Calculated properties

Substitutional platinum in Si-I (charge -1, spin 1/2, about C1 symmetry, nucleus: Si with 1 Pt at 2.34 Å and 3 Si at 2.34 to 2.38 Å, 2.34 Å from the atom with the most spin) was studied in r2SCAN on HSE06 geometries (remark: not the lowest state that a search found; the ground state is unsure), where its N↑ − N↓ in the atom's Voronoi cell equals 0.171 electrons.
Within r2SCAN on HSE06 geometries, O on C's site next to O on C's site in 4H-SiC in P63mc (4H polytype, charge +1, spin 1/2, on the hexagonal site of C and the hexagonal site of C, about C1 symmetry, nucleus: C with 4 Si at 1.85 to 1.90 Å, 4.93 Å from the atom with the most spin) (remark: this charge is never the stable one) is found to have a N↑ − N↓ in the atom's Voronoi cell of 0.013 electrons.
Within PBEsol on HSE06 geometries, a vacancy of O next to interstitial H in monoclinic HfO2 in P21/c (charge -2, spin 1/2, on the O site with 4 Hf at a mean 2.20 Å, about C1 symmetry, nucleus: Hf with 1 H at 2.05 Å and 6 O at 2.06 to 2.28 Å, 3.22 Å from the atom with the most spin) is found to have a N↑ − N↓ in the atom's Voronoi cell of 0.105 electrons.
Zinc substituting for silicon in quartz (SiO2) in P3221 (charge -1, spin 1/2, about C2 symmetry, nucleus: Si with 4 O at 1.58 to 1.63 Å, 1.58 Å from the atom with the most spin, mean of 2 alike) was studied in r2SCAN on HSE06 geometries, where its N↑ − N↓ in the atom's Voronoi cell equals 0.000 electrons.
Within HSE06, interstitial Ta in beta-Si3N4 in P63/m (charge -2, spin 1/2, about C1 symmetry, nucleus: Si with 4 N at 1.71 to 1.75 Å, 3.46 Å from the atom with the most spin, mean of 2 alike) (remark: a lower, rearranged state exists) is found to have a N↑ − N↓ in the atom's Voronoi cell of 0.003 electrons and a s contribution to the site's PAW-sphere spin magnetisation of 0.001 electrons.
Within r2SCAN on HSE06 geometries, gallium substituting for tin in tetragonal rutile SnO2 (charge 0, spin 1/2, about C2v symmetry, nucleus: Sn with 6 O at 2.05 to 2.08 Å, 4.19 Å from the atom with the most spin, mean of 4 alike) is found to have a N↑ − N↓ in the atom's Voronoi cell of -0.001 electrons.
A vacancy of In in zinc-blende InP in F-43m (charge -2, spin 1/2, about C3v symmetry, nucleus: In with 4 P at 2.56 Å, 4.79 Å from the atom with the most spin, mean of 3 alike) was studied in DD-PBE0 on HSE06 geometries, where its N↑ − N↓ in the atom's Voronoi cell equals -0.001 electrons.